Calculations on C6CuFeK2N6 in P-1, #2 with DFT-r2SCAN yield a formation energy of -0.1 eV/atom.